Calculated properties

Calculations on LaRhAl in Pbcm with r²SCAN yield a formation energy of -0.84 eV per atom. Calculations on Hf2Pt2GaBi in I-42d with r²SCAN yield a bulk modulus of 142 GPa. Calculations on PbAlAtO6 in P312 with r²SCAN yield an electron density of states mass of 0.44 m_e, an effective density of conduction states at 300 K of 7.4e+18 per cm³, a distance to the next conduction band of 4.66 eV, a hole mass of 0.74 m_e, a hole density of states mass of 1.2 m_e and an effective density of valence states at 300 K of 3.3e+19 per cm³. Calculations on 6H-B phase of Ba3NiSb2O9 with r2SCAN+U yield a largest spin moment within a sphere of 1.68 μB and a best other order less best altermagnet of -7.3 meV per magnetic atom.